Computed values

InGa3Te2S2 in P3m1, No. 156, applied [1-100]–[11-20] shear of +1.12% by r2SCAN+D3(BJ) → mean distance to the nearest neighbour 2.511 Å, shortest distance from In to its first shell of neighbours 2.607 Å, longest distance from In to its first shell of neighbours 2.761 Å
ZnPbSb2 in I-42d, No. 122 by r2SCAN → volume 33 Å³ per atom
HfTi2N2 in Immm, No. 71, external pressure of 2.5 GPa by HISS → lowest optical phonon at the zone centre (negative if imaginary) 158.4 cm⁻¹
Cd2PtAg in P4/mmm, No. 123 by WC → density of states within about 0.2 eV of the Fermi level 0.288 states/eV per atom
Ca6Se3O2 in C2/m, No. 12 by PET-MAD-S 1.6 (machine-learned potential) (remark: without LO-TO splitting) → highest zone-center phonon 307 cm⁻¹
SiGeO4 in I41/a by HSE06+D3(BJ) → volume 11 Å³ per atom
TbY2AuZn2 in P-3m1, No. 164 by PBEsol → density 8.338 g/cm³, mean distance to the nearest neighbour 2.996 Å, lattice constant a 4.999 Å, lattice constant c 6.115 Å, mean distance from Y to its 8 nearest neighbours 3.072 Å, mean distance from Tb to its 8 nearest neighbours 3.037 Å
BaSrLuAsO6 in F-43m, No. 216 by WC → computed band gap 3.3 eV